At the r2SCAN meta-GGA level, CuMoO4 [C2/c] shows a net magnetization of 0.17 μB/atom.
At the r2SCAN meta-GGA level, neutral Co on the Fe site (Co_{Fe}) in FeRh4Co [Pmmm] (48-atom cell) shows an electronic density of states near the Fermi level (within about 0.4 eV) of 1.099 states/eV per atom, a spin polarization around the Fermi energy of -2.92 % and a maximum local spin moment of 3.232 μB.
At the HSE12 level, a (10-10)-oriented Nb2RuCo3 surface [P63/mmc] (8.2 Å film) shows a calculated bandgap energy of 0.00 eV.
According to DFT-LDA, stannite Ag2ZnSnS4 has a ΔE_f of -0.44 eV per atom.
At the HSE06 hybrid DFT level, an Au-for-Co substitution (Au_{Co}) (next to 4 Al, 4 Co and 4 Ta) in TaNbCo3Al3 [P4mm] (1 in 12) shows an electronic density of states near the Fermi level (within about 0.4 eV) of 0.395 states/eV per atom, a spin polarization around the Fermi energy of -2.82 %, a total magnetization of the cell of 18.65 μB and a maximum local spin moment of 2.171 μB.
According to r2SCAN meta-GGA, the (11-20) surface of SrCuAs [P63/mmc] (6.3 Å film) has an ionization potential of 3.81 eV.
According to HISS, the (010) surface of Sr2ScZrO6 [P21/c] (11.6 Å film) (remark: doubtful: it includes the strain energy of another functional's geometry) has a γ_surf of 1.06 J/m².
According to r2SCAN meta-GGA, a (101) film of W2Mo (about 12 Å thick ({310} on the underlying cubic axes), with Cr for the outermost W) (remark: doubtful) has an electronic density of states near the Fermi level (within about 0.2 eV) of 0.705 states/eV per atom, a spin polarization around the Fermi energy of 12.93 % and a maximum local spin moment of 2.711 μB.
According to DFT (PBEsol), a (110)-oriented Hf2ZnIn surface [P4/mmm] (6.4 Å film) has an electronic density of states near the Fermi level (within about 0.2 eV) of 1.089 states/eV per atom.
At the DFT-LDA level, the (110) surface of Zr5Ru4Ni [P4/mmm] (9.1 Å film) shows an electronic density of states near the Fermi level (within about 0.2 eV) of 0.807 states/eV per atom.
At the r2SCAN meta-GGA level, HfZrCS [P-6m2] shows a cell parameter a of 3.402 Å and a c of 12.12 Å.
At the BEEF-vdW level, a Cu-for-Au substitution (Cu_{Au}) in SrAu3Ag2 [P6/mmm] (1 in 18) shows a substitution energy of 0.32 eV.
According to DFT (PBEsol), V5Al [Cmmm] (remark: without LO-TO splitting) has an ω_max(Γ) of 390 cm^-1.
According to HSE06 hybrid DFT, Pd substituting for Cu (site 4 of 5) in SrMgCu10 [Pmmm] (1 in 40) has an electronic density of states near the Fermi level (within about 0.4 eV) of 0.278 states/eV per atom.
At the rVV10 level, C3N2H4I [C2/m] (remark: doubtful) shows a hole conductivity effective mass (directional harmonic mean) of 2.943 m₀.
At the DFT (PBEsol) level, a Ru-for-Fe substitution (Ru_{Fe}) (site 3 of 3) in Fe3Co3Ni4 [P3m1] (11.1% Ru) shows a cell parameter a of 2.469 Å, a c of 20.24 Å, a mean dopant–neighbour distance over the 12 closest atoms of 2.490 Å and a relative variation of the volume per atom of 0.872 %.
According to MACE-MPA-0 (machine-learned potential), CoPt4Ni4 [I4/mmm] (remark: without LO-TO splitting) has an ω_max(Γ) of 202 cm^-1.
According to r2SCAN meta-GGA, neutral In on the P site (In_{P}) (site 2 of 3) in InGa6P3Sb4 [Cm] (42-atom cell) has a mean outward NN displacement Δr around the defect of 0.159 Å and a largest displacement magnitude among host-lattice atoms of 0.243 Å.
At the DFT (PBEsol) level, Mn substituting for Fe in FeGa3 [P42/mnm] (1 in 8) shows a total magnetization of the cell of 1 μB and a maximum local spin moment of 0.808 μB.
According to HSE06 hybrid DFT, neutral Pd on the Y site (Pd_{Y}) in Y2Pd6B [Fm-3m] (36-atom cell, from the pure elements) (remark: doubtful: it includes the strain energy of another functional's geometry) has a formation energy E_f of 2.12 eV.
According to r2SCAN meta-GGA, a (100)-oriented orthorhombic YFeO3 surface (5.5 Å film) has an electronic density of states near the Fermi level (within about 0.2 eV) of 0.198 states/eV per atom, a spin polarization around the Fermi energy of -35.90 % and a maximum local spin moment of 3.367 μB.
At the DFT-LDA level, Pb2SSe [I41/amd] (remark: doubtful: it includes the strain energy of another functional's geometry) shows a ΔE_f of -0.53 eV per atom.
According to DFT (PBEsol), FePd6Cu2 [Fmmm] has a cell parameter a of 3.880 Å, a b-axis length of 10.88 Å, a c of 11.60 Å, a mass per unit volume of 11.15 g/cc, an average nearest-neighbour interatomic distance of 2.586 Å and a mean interatomic distance between palladium and its 12 nearest neighbouring atoms of 2.703 Å.
At the DFT (PBEsol) level, Sc4SbTeSe2 [P2/m] shows a Debye temperature from elastic wave velocities of 332.0 K.